{"compound": "gas-phase ion-pair dissociation e⁻ + WCl₄Br → WCl₃Br⁺ + Cl⁻ + e⁻", "method": "r²SCAN-D4//ωB97X-D3(BJ)", "remark": "not checked against measurements", "reaction threshold energy from thermochemistry at 0 K [eV]": 7.21}
{"compound": "gas-phase ion-pair formation e⁻ + IrMe(CO)2 → IrMe(CO)⁻ + CO⁺ + e⁻", "method": "PBE0-D3(BJ)//ωB97X-D3(BJ)", "remark": "not checked against measurements", "reaction threshold energy from thermochemistry at 0 K [eV]": 14.08}